DFT results

a near-interface Si dangling bond with three C back-bonds at SiO2/4H-SiC(1-100) (0.2 Å into the 4H-SiC from interface 1, total charge 0, reaction: Si• + HF → Si-F + H) was studied in HSE06 + transition-state theory with a kT/h prefactor (remark: one path at one site in one model; the released atom ends up bonded, not free; a higher saddle may be missing; the products have a lower arrangement; not checked against measurements), where its log10 of the ZPE-corrected reverse rate constant in s⁻¹ at 125 °C equals 2.9 and its log10 of the ZPE-corrected reverse rate constant in s⁻¹ at 400 °C equals 7.2.